Simulation summary

r2SCAN run on TlAgS (Pnma) finished: elastic tensor component C44 = 13.8 GPa, elastic tensor component C55 = 14.4 GPa, elastic tensor component C66 = 11.4 GPa
r2SCAN run on ZnGa3Al4 (Pmna, #53) finished: ε2^inter(3 eV) = 5.6, ε2^inter(5 eV) = 1.1
r2SCAN run on orthorhombic La2Ti2O7 (Cmc21, #36) finished: rigidity modulus = 71.0 GPa, Young's modulus (Y) = 182 GPa, Poisson ratio (ν) = 0.28, mass density = 5.78 g/cm3, bulk modulus = 132 GPa, Ranganathan–Ostoja-Starzewski anisotropy index = 0.99 [experiment: La2Ti2O7 (monoclinic layered perovskite, P21): density = 5.78 g/cm³ (theoretical density from unit cell)]
r2SCAN run on CoIr3 (Pmmm, #47) finished: K0 = 320 GPa